Calculated properties

Crystal	Space group	System	Method	Result
LiRaP	P4/nmm	-	r2SCAN+rVV10	theoretical Kane energy at the minimum direct band gap 1.46 eV
Fe4Ru2Si3Ti3	I4/mmm, tetragonal	temperature: 300	Boltzmann equation in PET-OMat, on a structure that the potential relaxed and DFT didn't	off-diagonal fraction κOD/κL at room temperature (phonon Boltzmann transport, MLFF) 2 %; four-phonon scattering rate normalized to the total rate for heat-carrying phonons at room temperature (BTE with MLP force constants) 6 %; thermal-conductivity-weighted median phonon mean free path at room temperature from the BTE with a machine-learning interatomic potential 29.4 nm